{"compound": "orthorhombic Cu₄MgCa₂Si₃", "space_group": "C222, orthorhombic", "system": "Y_Ca, 1 in 6", "method": "PET-OMAD-S (machine-learned potential)", "substitution energy [eV]": -0.91}
{"compound": "BaLaTi2O5", "space_group": "P4/mmm", "system": "Hf substituting for Ba, 1 in 4", "method": "PBEsol+DMFT", "largest screened d-shell local moment in the paramagnetic phase [μ_B]": 0.293, "largest instantaneous d-electron local moment [μ_B]": 1.405}